Calculated properties

| compound | symmetry | case | theory | remark | A$_{iso}$(²⁹Si) [MHz] | axial spin-dipolar term b of the ²⁹Si A-tensor (A∥ = a$_{iso}$ + 2b) [MHz] |
|---|---|---|---|---|---|---|
| diamond cubic Si | Fd-3m | Ge on Si's site next to Zn on Si's site, charge 0, spin 1, about Cs symmetry, nucleus: Si with 1 Zn at 2.33 Å and 3 Si at 2.34 Å, 3.98 Å from the atom with the most spin | DFT-HSE06 | the ground state is unsure; rough, as it's sensitive to the k-mesh; the isotropic part lacks core polarization | 10.5 | 0.67 |